First-principles data

PBEsol predicts that a thin film exposing the (010) face of copper antimonide Cu5Sb (~8 Å thick) has an a of 5.419 Å, a length of lattice vector b of 8.237 Å, an average nearest-neighbour interatomic distance of 2.491 Å and a height difference Δz between the highest and lowest atoms of 6.144 Å.

PBEsol predicts that the (100) surface of NaSr3Sb2H [Immm] (4.7 Å film) has an electron affinity of 1.56 eV.

SevenNet-l3i5 (machine-learned potential) gives a substitutional Mg impurity at the Ge site (Mg(Ge)) in hexagonal Mn3Ge [P6_3/mmc, No. 194] (substitution level 1/6) a substitution energy E_sub of 2.13 eV.

SG4 gives a substitutional P impurity at the Te site (P(Te)) in scandium osmium telluride Sc6OsTe2 [P-62m, No. 189] (substitution level 1/6) (remark: doubtful: it includes the strain energy of another functional's geometry) a substitution energy E_sub of -0.22 eV.

PBEsol+DMFT predicts that Ti2Si [I4/mcm] has a maximum long-time d-shell magnetic moment in the paramagnetic phase of 0.086 μ_B, a largest instantaneous d-shell magnetic moment of 1.645 μ_B and a quasiparticle mass renormalisation of 1.172.

PET-MAD-S 1.6 (machine-learned potential) gives Mo2CSi [P-6m2, No. 187] a shear modulus (VRH average) of 137.4 GPa, a Young's modulus (Voigt–Reuss–Hill average) of 349.2 GPa, a second-order elastic constant C11 of 401.2 GPa, a second-order elastic constant C12 of 128.1 GPa, a second-order elastic constant C13 of 205.4 GPa and a second-order elastic constant C33 of 415.7 GPa.

r2SCAN gives a substitutional Ti impurity at the Nb site (Ti(Nb)) in Cs5Nb2S4Cl9 [Immm, No. 71] (substitution level 1/4) a total spin moment per cell of 1 μ_B and a max. atomic spin moment ms of 0.434 μ_B.

LDA predicts that TiSe2S [P21/m] has an electronic DOS in a window of about ±0.4 eV centered on the Fermi energy of 0.154 states/eV per atom.

r2SCAN gives the lanthanum cobalt palladium phosphide LaCoPdP2 [P4/nmm, No. 129] an E_form of -1.08 eV per atom.

r2SCAN+rVV10+SOC predicts that a substitutional Te impurity at the Sb site (Te(Sb)) (site 2 of 3) in ordered Ga0.75Al0.25As0.25Sb0.75 [P1, No. 1] (substitution level 1/12) (remark: doubtful: it includes the strain energy of another functional's geometry) has a substitution energy E_sub of 0.35 eV.

r2SCAN predicts that Li substituting for Cu (8-fold site) in Ca2MgCu3Sn4 [C222] (1 in 9) has an electronic DOS in a window of about ±0.4 eV centered on the Fermi energy of 0.358 states/eV per atom.

MEAM (force field) gives Mn3Co [Fm-3m] a shear modulus (VRH average) of 36.18 GPa, a Young's modulus (Voigt–Reuss–Hill average) of 100.8 GPa, a second-order elastic constant C11 of 166.4 GPa, a second-order elastic constant C12 of 150.8 GPa, a second-order elastic constant C44 of 86.82 GPa and a polycrystalline Poisson's ratio ν (Hill average) of 0.392.